Ga3AlP3N [Amm2] by r²SCAN → average volume per atom 18 A^3/atom
Ca3SeC3 [P-6m2] by GLLB-SC → calculated Eg (direct) 3.289 eV
CaZnLaAg [P4mm] by PET-OMat-S (machine-learned potential) (remark: without LO-TO splitting) → maximum zone-center phonon frequency (no LO-TO splitting) 158 1/cm
ordered Rb0.5K0.5MgSb [P4mm] by GGA-PBEsol → average volume per atom 32 A^3/atom
TiMo7 [Cmmm] by GGA-PBEsol → Debye temperature from elastic wave velocities 463.6 K
LaZrCo2Si2 [P-3m1] by GGA-PBEsol (remark: without LO-TO splitting) → maximum zone-center phonon frequency (no LO-TO splitting) 325 1/cm
α-Mg2C3, -2.4% biaxial strain in the (001) plane by LDA → ε(0) 10
TaPd2 [Cmcm], +1.6% biaxial strain in the (001) plane by HSE06 (remark: doubtful; without LO-TO splitting) → maximum zone-center phonon frequency (no LO-TO splitting) 215 1/cm